Computed values

According to PET-OMat-S (machine-learned potential), LiCuSc2Se4 (I-42m) has a compression modulus of 44 GPa. According to PET-MAD-S 1.6+D3(BJ) (machine-learned potential), CaSbS2Br (C2/m) has a compression modulus of 30 GPa. According to PET-MAD-S 1.6+D3(BJ) (machine-learned potential), Ca3At2I4 (P-1) has a compression modulus of 13 GPa. According to GGA-PBEsol, ZrNiCuAl (P-6m2) has a compression modulus of 151 GPa. According to GGA-PBEsol, ordered Zn0.5Cd0.5SnPAs (C2) has a compression modulus of 63 GPa. According to BEEF-vdW, BiAlO2S (P4mm) has a compression modulus of 106 GPa. According to GGA-PBEsol, LiBa2CuAs2 (P-6m2) has a compression modulus of 48 GPa. According to GGA-PBEsol, RuRhNiAl3 (P4mm) has a compression modulus of 199 GPa. At the MACE-MPA-0 (machine-learned potential) level, MgAu3In2 (P-3m1) shows a compression modulus of 63 GPa. According to GGA-PBEsol, LuCu4Au (F-43m) has a compression modulus of 144 GPa. At the PET-OMat-S (machine-learned potential) level, Pd2AgB (R3m) shows a compression modulus of 117 GPa. At the GGA-PBEsol level, CsNaLiSb (R3m) shows a compression modulus of 13 GPa. According to GGA-PBEsol, Ga3SeS (P2/m) has a compression modulus of 49 GPa. According to EAM (force field), FeNiPt8 (P2/m) has a compression modulus of 251 GPa. According to MACE-MPA-0 (machine-learned potential), K2Li2ThO4 (C2/m) has a compression modulus of 45 GPa. At the GGA-PBEsol level, CsRbLi4I6 (C2/m) shows a compression modulus of 16 GPa. According to HISS, Zr4Sc2C3 (C2/m) has a compression modulus of 119 GPa. At the MACE-MPA-0 (machine-learned potential) level, CsCu4P3 (R-3m) shows a compression modulus of 55 GPa. According to PET-MAD-S 1.6 (machine-learned potential), W2NbSb (P42/mmc) has a compression modulus of 214 GPa. At the GGA-PBEsol level, FeInAl2 (I4/mmm) shows a compression modulus of 119 GPa. At the HSE06 hybrid DFT level, Sc3AlO (P63/mmc) shows a compression modulus of 98 GPa. At the PET-OMAD-S+D3(BJ) (machine-learned potential) level, Ti2HgCl4 (C2/m) shows a compression modulus of 22 GPa. According to r2SCAN meta-GGA, Ti6In2CN (Fm-3m) has a compression modulus of 160 GPa. According to HISS, AlFeB2O6 (R-3) (remark: not the ground state) has a compression modulus of 226 GPa.